Calculated properties

With r2SCAN meta-GGA, we obtain for the Zr-Co-Al compound ZrCo2Al (space group Pm-3m, cubic) a formation energy of -0.4 eV per atom.
With HSE06 hybrid DFT, we obtain for Cd at the Ag position (4-fold site) in Sr-Ag-Zn-Al compound Sr2Ag3ZnAl4 (space group C222, orthorhombic) (on 1 of 9 sublattice sites) a density of states within about 0.4 eV of the Fermi level of 0.386 states/eV per atom.